We ran GGA-PBEsol on the (11-20) surface of LaRu3SiSb in P-6m2 (8.6 Å film) and found that its surface energy γ is 1.71 J m-2. We ran GGA-PBEsol on a (110) film of TaNbC2 (about 11 Å thick ({100} on the underlying cubic axes), with Hf for the outermost Nb) and found that its calculated bandgap energy is 0.00 eV. We ran GGA-PBEsol on the Ta$_2$WMo$_2$ (100) surface in C2/m (19.4 Å thick layer) and found that its electronic density of states near the Fermi level (within about 0.2 eV) is 0.596 states/eV per atom. When an atomically thin sheet of ordered Sn$_{0.5}$Ge$_{0.5}$Se$_2$ is calculated with GLLB-SC, the calculated bandgap energy is 0.66 eV. We ran PET-OMat-S (machine-learned potential) on Sb4Se3Te3 in C2/m and found that its V/N is 32.8 Å³ per atom. We ran HSE06@PBE on the Ruddlesden-Popper Ba$_2$PbO$_4$ (001) surface in I4/mmm (19.9 Å thick layer) (remark: doubtful: the step to a band edge, which was taken from another method's bands, may not hold here) and found that its ionisation energy is 5.04 eV. We ran AM05 on the InCu$_2$Sb (11-20) surface in P-6m2 (8.4 Å thick layer) and found that its surface energy γ is 1.04 J m-2. We ran PW91 on the Cu$_3$Ga (0001) surface in P6$_3$/mmc (6.4 Å thick layer) and found that its work function is 4.66 eV. We ran LDA on the WRu$_3$ (0001) surface in P6$_3$/mmc (8.6 Å thick layer) and found that its work function is 4.80 eV. When an atomically thin sheet of ordered NbSe$_{1.25}$S$_{0.75}$ is calculated with GGA-PBE, the electronic density of states near the Fermi level (within about 0.4 eV) is 0.652 states/eV per atom. When Ni3Si in Pm-3m is calculated with GGA-PBEsol, the formation energy is -0.53 eV/atom. Experimentally, it has a formation enthalpy of -148.5 kJ/mol (L12). We ran GGA-PBEsol on neutral V$_{I}$ in a sheet of YCI (24 atoms/cell) and found that its electronic density of states near the Fermi level (within about 0.4 eV) is 0.286 states/eV per atom. When the full-Heusler FeCo$_2$Ge (110) surface (8.0 Å thick layer) is calculated with GGA-PBE, the magnetic moment per atom is 1.30 μB per atom. When Mg$_2$HgS$_2$Se in P3m1 is calculated with B3LYP, the calculated widest gap in the density of states around E$_F$ is 1.988 eV and the calculated gap between the highest occupied and lowest unoccupied levels is 1.988 eV. We ran GGA-PBEsol on Hf$_2$TiN$_3$ in C2/m and found that its electronic density of states near the Fermi level (within about 0.4 eV) is 0.366 states/eV per atom. We ran r²SCAN on GeC$_5$Si$_2$ in Cm and found that its V/N is 9.5 Å³ per atom. When cubic BaCl$_2$ in Fm-3m is calculated with HSEsol, the calculated bandgap energy is 6.64 eV. When HfTi2SiO8 in Pm is calculated with WC, the isotropic shear modulus μ (Hill approximation) is 119.3 GPa, the Hill Young's modulus E$_H$ is 306.4 GPa and the VRH Poisson's ratio is 0.284. When V substituting for W (next to 3 S and 3 Se) in WSeS in P-6m2 (25% V) is calculated with SCAN, the net spin magnetic moment per cell is 0.980 μB and the maximum atom-resolved spin moment is 1.021 μB. When the PdNiSi (10-10) surface in P-62m (10.6 Å thick layer) is calculated with GGA-PBEsol, the calculated bandgap energy is 0.00 eV. When the (010) surface of GaAl3As4 in Cm (4.0 Å film) is calculated with LDA, the ionisation energy is 5.87 eV. When an atomically thin sheet of Sb$_3$GaSe$_4$Te$_2$ is calculated with HSE (remark: doubtful: this k-mesh is coarse for a metal), the ionisation energy is 5.02 eV. When As$_{S}$ (site 1 of 2) in ZrSnS$_2$Se$_2$ in P3m1 (with 12.5% arsenic) is calculated with PBE0, the calculated widest gap in the density of states around E$_F$ is 0.596 eV and the calculated gap between the highest occupied and lowest unoccupied levels is 0.000 eV. We ran SCAN on ordered Mg$_3$Sb$_{0.5}$PAs$_{0.5}$ in C2/m and found that its electronic density of states near the Fermi level (within about 0.4 eV) is 0.075 states/eV per atom.